Computed values

## 4H-SiC (P63mc), B on Si's site next to Mg on Si's site, 4H polytype, charge -1, spin 1, on the quasi-cubic site of Si and the quasi-cubic site of Si, about C1 symmetry, nucleus: Si with 4 C at 1.88 to 1.90 Å, 1.88 Å from the atom with the most spin
r2SCAN on HSE06 geometries results
remark: the ground state is unsure; the isotropic part lacks core polarization
isotropic ²⁹Si hyperfine parameter A_iso: 15.9 MHz
anisotropic HF interaction constant b for ²⁹Si (defined by A∥ = a + 2b): -0.51 MHz

## silicon (Si), vacancy complexed with a Li interstitial defect, charge +1, spin 1, about C3v symmetry, nucleus: Si with 4 Si at 2.36 Å, 5.82 Å from the atom with the most spin, mean of 3 alike
r2SCAN on HSE06 geometries results
remark: the isotropic part lacks core polarization
isotropic ²⁹Si hyperfine parameter A_iso: -4.70 MHz
anisotropic HF interaction constant b for ²⁹Si (defined by A∥ = a + 2b): -0.88 MHz